Simulation summary

Task: estimate the r²SCAN result for Rh on Zr's site in ZrO2 (Pca21).
Answer: Bader charge of the Rh atom (defect charge -3) 0.63 e

Q: What does r²SCAN give for a Rh_{Ti} center in anatase titanium dioxide (I4_1/amd)?
A: The Bader charge of the Rh atom (defect charge +3) is 2.08 e, the Bader charge of the Rh atom (defect charge +2) is 2.05 e, the Bader charge of the Rh atom (defect charge +1) is 1.92 e, the Bader charge of the Rh atom (defect charge 0) is 1.75 e and the Bader charge of the Rh atom (defect charge -1) is 1.50 e.